Calculated properties

compound	system	theory	remark	result
adsorbed CH3NCH on Al-terminated Al3Ta(110)	-	r²SCAN+rVV10//rev-vdW-DF2	the same calculation in rev-vdW-DF2 missed its lab check	formation energy taking CH4(g), NH3(g) and H2(g) as reference states 2.42 eV
Cl_O in amorphous Ga-Zn oxide (Ga:Zn = 1:1)	at an O site originally bonded to Ga at 1.84 Å, Ga at 1.89 Å, Zn at 1.91 Å, Fermi level at the conduction band minimum, against ½Cl2 and ½O2	HSE06 (relaxed in HSE06)	a learned potential made the glass; not checked against measurements; one site in one model	formation energy in charge state +1 2.54 eV
interstitial O in amorphous InGaZnO4 of low density (4.75 g/cm³)	at a site where it rests at charge 0 as a peroxide ion, with O bonded to Ga at 1.91 Å, Zn at 2.03 Å, and O bonded to Ga at 1.89 Å, Zn at 2.20 Å, Fermi level at the conduction band minimum, against ½O2	HSE	a learned potential made the glass; not checked against measurements, and a related check on crystals missed; one site in one model	formation energy in charge state 0 1.03 eV; formation energy in charge state -2 -0.96 eV
RuH2(PF3) adsorbed on Ru(0001)	-	r²SCAN+rVV10//rev-vdW-DF2	the same calculation in rev-vdW-DF2 missed its lab check	E_form using solid Ru and HF, PH3 and H2 gases as references -2.86 eV
CH2N(CH2)CHCH adsorbed on Ni-terminated δ-Ni2Si(100) (axes b < a < c)	-	RPBE//rev-vdW-DF2	the same calculation in rev-vdW-DF2 missed its lab check	formation energy taking CH4(g), NH3(g) and H2(g) as reference states 6.50 eV
adsorbed NH2 on Rh(111) with preadsorbed C at 4.0 atoms/nm²	1.01 nm² cell	r²SCAN+rVV10//rev-vdW-DF2	the same calculation in rev-vdW-DF2 missed its lab check on clean surfaces; the slab's lower magnetic state isn't used	ΔEf [NH3(g)/H2(g) reference] -0.37 eV; ΔΔE_ads vs. clean surface (positive = weaker binding) 0.20 eV
O adatom on the Mo(110) surface with an initial CO areal density of 10.7 nm⁻²	1.12 nm² cell	r²SCAN+rVV10//rev-vdW-DF2	the same calculation in rev-vdW-DF2 missed its lab check on clean surfaces	ΔEf [H2O(g)/H2(g) reference] -1.15 eV; ΔΔE_ads vs. clean surface (positive = weaker binding) 0.76 eV
Ni(CH3N(CH3)CH2C(CH3)O) adsorbed on Ni/Si-terminated NiSi(010) (axes b < a < c)	-	optB88-vdW//rev-vdW-DF2	the same calculation in rev-vdW-DF2 missed its lab check	E_f [Ni(s)/CH4(g)/H2O(g)/NH3(g)/H2(g) references] 2.18 eV